Within DD-RSH-CAM, as a correction to r²SCAN+rVV10, the (110) chalcopyrite copper gallium sulfide surface in I-42d, #122 is found to have an IP (DD-RSH-CAM) of 6.49 eV and an electron affinity χ calculated with DD-RSH-CAM of 3.52 eV.
Within DD-RSH-CAM, as a correction to r²SCAN+rVV10, the (110) Cu2InAlTe4 surface in I-4, #82 is found to have an IP (DD-RSH-CAM) of 5.53 eV and an electron affinity χ calculated with DD-RSH-CAM of 3.50 eV.
Within DD-RSH-CAM, as a correction to r²SCAN, the (112) CuAu-ordered GaAs0.5P0.5 surface in P-4m2, #115 (against: water) is found to have an IP (DD-RSH-CAM) of 5.49 eV and an electron affinity χ calculated with DD-RSH-CAM of 3.58 eV.
the (001) BaSm2W4O16 surface in C2/c, #15 was studied in DD-RSH-CAM, as a correction to r²SCAN (remark: 4f levels left out), where its IP (DD-RSH-CAM) equals 8.23 eV and its electron affinity χ calculated with DD-RSH-CAM equals 1.14 eV.
the (01-2) Sc4Ti3O12 surface in P-1, #2 was studied in DD-RSH-CAM, as a correction to r²SCAN, where its IP (DD-RSH-CAM) equals 8.38 eV and its electron affinity χ calculated with DD-RSH-CAM equals 2.85 eV.
the (100) CaB2C2 surface in I4/mcm, #140 was studied in DD-RSH-CAM, as a correction to r²SCAN (remark: about 2.6 eV more on a face of like energy), where its IP (DD-RSH-CAM) equals 3.48 eV and its electron affinity χ calculated with DD-RSH-CAM equals 2.52 eV.
the (100) LaSi3N5 surface in P2_12_12_1, #19 was studied in DD-RSH-CAM, as a correction to r²SCAN+rVV10 (remark: about 0.8 eV more on a face of like energy), where its IP (DD-RSH-CAM) equals 5.26 eV and its electron affinity χ calculated with DD-RSH-CAM equals -0.15 eV.
Within DD-RSH-CAM, as a correction to r²SCAN, the (110) BeCdSi2P4 surface in I-4, #82 (remark: from the mean of two faces 0.4 eV apart) is found to have an IP (DD-RSH-CAM) of 5.88 eV and an electron affinity χ calculated with DD-RSH-CAM of 3.81 eV.